Calculated properties

Q: What does MS1 give for Zr6MoSn in Pm-3?
A: The V/N is 21.4 A^3/atom.

Q: What does r2SCAN give for In2Al3N5 in No. 166 (+2% uniaxial deformation along [11-20]) (remark: without LO-TO splitting)?
A: The ω_max(Γ) is 740 1/cm.

Q: What does r2SCAN give for NbPd2 in No. 12?
A: The average DOS within approximately ±0.4 eV of the Fermi level is 0.606 states/eV per atom and the frequency of the highest optical mode at Γ in the computed cell is 224.0 1/cm.

Task: estimate the HSE06 result for Sr2Li2HfSe5 in No. 12 ((001) biaxial strain, ε = -1%).
Answer: longest Sr bond length in the first coordination shell 3.310 Å and strain perpendicular to the (001) plane 0.827 %

Q: What does PBEsol give for In4AlAs3Sb2 in No. 160?
A: The V/N is 29.6 A^3/atom.

Task: estimate the SCAN result for BeTe in F-43m (+2.25% shear strain between [110] and [001]).
Answer: total energy per atom referenced to zero strain 1.856 meV per atom and shear stress τ 1.187 GPa

Q: What does PBEsol give for Co4Al3Si in No. 123?
A: The net magnetic moment μ is 0.14 μ_B/atom.

Q: What does HSE06 give for KNa2Au3C6 in No. 12?
A: The calculated band-gap energy is 2.35 eV.